DFT results

Crystal; Space group; Theory; Remark; Shortest distance from H to its first shell of neighbours [Å]
CoPbH3; Cmcm; rVV10; doubtful; 0.898